Computed values

r2SCAN+D3(BJ) predicts that WMo₃SeTe₇ (Pm) (+2.4% (001) biaxial strain) has a density of states within about 0.4 eV of the Fermi level of 0.341 states/eV per atom and a mean in-plane stress, positive in tension of 3.464 GPa.

PW91 predicts that Bi₈Se₃S (P3m1) (ε_[0001] = +0.8%, uniaxial) has a density of states within about 0.4 eV of the Fermi level of 0.438 states/eV per atom.

rev-vdW-DF2 gives WMo₆C₇ (P6̄m2) (P = 6 GPa) a density of states within about 0.4 eV of the Fermi level of 0.213 states/eV per atom.

DFT (LDA) gives TaVN2 (P-6) (+1.5% uniaxial strain along [1-100]) a density of states within about 0.4 eV of the Fermi level of 0.250 states/eV per atom.

DFT (r2SCAN) gives ZrMo₃N₄ (P3̄m1) (ordered P3m1 structure with 12% unlike-atom pairs) a density of states within about 0.4 eV of the Fermi level of 0.387 states/eV per atom and an energy relative to the P-3m1 order of 0.001 meV/atom.

DFT-PBEsol predicts that HfNb₂Mo₃N₆ (P3m1) has a density of states within about 0.4 eV of the Fermi level of 0.375 states/eV per atom.

PW91 gives HfTiV₂O₈ (P2) a density of states within about 0.4 eV of the Fermi level of 0.378 states/eV per atom, a spin polarisation near the Fermi level of 98.80 % and a largest spin moment on one atom of 1.071 μB.

DFT-PBE predicts that IrPt₅GeSi₅ (Pm) has a density of states within about 0.4 eV of the Fermi level of 0.155 states/eV per atom.

DFT-PBEsol gives LiPdGaCl₆ (P3̄1c) a density of states within about 0.4 eV of the Fermi level of 0.483 states/eV per atom.

PW91 gives Pd₃Ni₅Si₈ (Pm) (-1.5% (010) biaxial strain) a density of states within about 0.4 eV of the Fermi level of 0.289 states/eV per atom.

PBE+D3(BJ) gives SnWS₂Se₂ (P3m1) a density of states within about 0.4 eV of the Fermi level of 0.289 states/eV per atom.

revTPSS gives Ru₃O (P3̄1c) a density of states within about 0.4 eV of the Fermi level of 0.763 states/eV per atom.

DFT-PBEsol predicts that RuV₃O₈ (Cmmm) (ε_[001] = -1.5%, uniaxial) has a density of states within about 0.4 eV of the Fermi level of 0.544 states/eV per atom, a spin polarisation near the Fermi level of 33.45 % and a largest spin moment on one atom of 0.458 μB.

PBE+U gives Cu₃GeO₄ (C2/m) a density of states within about 0.4 eV of the Fermi level of 0.377 states/eV per atom.

DFT-PBEsol predicts that Mg₂Mn₃AlSe₈ (R3̄m) (+2% biaxial (112̄0) strain at constant perpendicular cell length) has a density of states within about 0.4 eV of the Fermi level of 0.371 states/eV per atom, a spin polarisation near the Fermi level of 67.35 %, a largest spin moment on one atom of 3.765 μB, an energy relative to the unstrained cell of 7.309 meV/atom and a mean in-plane stress, positive in tension of 2.669 GPa.

DFT-PBEsol predicts that Zr₂NbAl₉ (C2/m) (in the Ti₂NbAl₉ lattice) has a density of states within about 0.4 eV of the Fermi level of 0.300 states/eV per atom.

DFT (LDA) predicts that KW₃O₉ (P6mm) has a density of states within about 0.4 eV of the Fermi level of 0.130 states/eV per atom.

r2SCAN+D3(BJ)+SOC predicts that Th₅Sb₃ (P6₃/mcm) has a density of states within about 0.4 eV of the Fermi level of 0.974 states/eV per atom.

AM05 gives TaSTe (F4̄3m) (remark: doubtful) a density of states within about 0.4 eV of the Fermi level of 0.624 states/eV per atom.

PBE+D3(BJ) gives Ag₂SiO₃ (Pmmn) (remark: doubtful) a density of states within about 0.4 eV of the Fermi level of 0.063 states/eV per atom.

DFT (LDA) gives magnetite (Fe₃O₄) (ε_[001] = -2%, uniaxial) a density of states within about 0.4 eV of the Fermi level of 0.537 states/eV per atom, a spin polarisation near the Fermi level of -58.36 % and a largest spin moment on one atom of 3.400 μB. As measured, unstrained Fe3O4 (Fd-3m) has an ordered moment of 3.7 μB (powder, for Fe, 298 K, B (octahedral) site, room temperature uncertain).

PBE+D3(BJ) predicts that SbVSe4 (P-6m2) (no spin) has a density of states within about 0.4 eV of the Fermi level of 0.694 states/eV per atom and an energy relative to the ferromagnetic start of 77.60 meV per V atom.

GFN1-xTB (tight binding) gives TaMo3S6Se2 (Pm) (+1% biaxial strain in the (001) plane) a density of states within about 0.4 eV of the Fermi level of 0.342 states/eV per atom.

r2SCAN+rVV10 gives TaRu₁₁ (R32) a density of states within about 0.4 eV of the Fermi level of 0.902 states/eV per atom.

DFT (LDA) gives Ru₇B₃ (P6₃mc) (+2% (101̄0) biaxial strain) a density of states within about 0.4 eV of the Fermi level of 0.907 states/eV per atom.

DFT-PBE gives HfVO₄ (P2₁) (+2% (010) biaxial strain) a density of states within about 0.4 eV of the Fermi level of 0.371 states/eV per atom, a spin polarisation near the Fermi level of 97.66 %, a largest spin moment on one atom of 0.767 μB and a mean in-plane stress, positive in tension of 4.585 GPa.

DFT-PBE gives ZrNbN₂ (Pmma) a density of states within about 0.4 eV of the Fermi level of 0.403 states/eV per atom.

BLYP gives Ta₃Si (P4₂/n) a density of states within about 0.4 eV of the Fermi level of 0.611 states/eV per atom.

DFT (r2SCAN) gives AuCu₅Sn₆ (P3̄m1) (ε_[0001] = -0.75%, uniaxial) a density of states within about 0.4 eV of the Fermi level of 0.306 states/eV per atom, an energy relative to the unstrained cell of 0.540 meV/atom and a uniaxial stress, positive in tension of -1.050 GPa.

DFT-PBEsol gives Zn₃Al₂Ge₃N₈ (Pm) (under uniaxial strain of -2.4% in the [100] direction, other dimensions fixed) a density of states within about 0.4 eV of the Fermi level of 0.142 states/eV per atom, an energy relative to the unstrained cell of 6.008 meV/atom and a uniaxial stress, positive in tension of -6.620 GPa.

DFT (LDA) predicts that ZrMo₅N₆ (C2/m) (+1.6% (001) biaxial strain) has a density of states within about 0.4 eV of the Fermi level of 0.406 states/eV per atom.

DFT-PBEsol gives PdCo (P3m1) a density of states within about 0.4 eV of the Fermi level of 1.069 states/eV per atom, a spin polarisation near the Fermi level of -60.55 % and a largest spin moment on one atom of 1.947 μB. In the lab, PdCo (phase not stated) shows an ordered moment of 2 μB (for Co, neutron diffraction).